DFT results

compound	space group	functional	volume-specific absorption cross-section σ_abs/V of a small sphere in H₂O (400–700 nm) [μm²/μm³]	volume-specific absorption cross-section σ_abs/V of a small sphere in H₂O (700–1350 nm) [μm²/μm³]
Ti2BiAs	P63/mmc	r²SCAN	11	5.6
TiCu2P	I4_1/amd	r²SCAN	15	5.9
ScZr2Rh	Immm	r²SCAN	16	4.8
Sr2Y2Sn2O	I4/mmm	r²SCAN	17	5.7
Pd5AuSn4	Immm	r²SCAN	21	4.2
EuGdH4	P4/mmm	r²SCAN	17	23
BaIrZnGa2	P4/mmm	r²SCAN	9.5	3.6
Ti4AlC2Se	P-6m2	r²SCAN	15	5.6
Mg4RhPdGe2	P-6m2	r²SCAN	17	5.2
ordered Mg0.8Zn0.2Au	P4/mmm	r²SCAN	7.8	2.3
Rh3Ge2	Cmcm	r²SCAN	14	5.0
L12 YPd3	Pm-3m	r²SCAN	7.5	6.0
YPd7As2	I4/mmm	r²SCAN	15	5.7
Sc3TaN4	Cmmm	r²SCAN	36	6.2
BaSrRu2Ge2	P4mm	r²SCAN	18	7.3
Ta2NbMo	Fm-3m	r²SCAN	14	4.6
Sc4AlN2S	P-6m2	r²SCAN	21	8.4
HfZr2N3	P-3m1	r²SCAN	70	0.65
PdPb2	I4/mcm	r²SCAN	14	3.1
ordered MgIn0.5Ga1.5	C2/c	r²SCAN	4.2	1.1
Hf3NiRh2Ga3	P-62m	r²SCAN	11	4.1
Mg10Zn3In3	P-62m	r²SCAN	6.7	1.7
BaSrPd2Al4	Amm2	r²SCAN	27	7.2
Hf4SiC2S	P-6m2	r²SCAN	17	5.2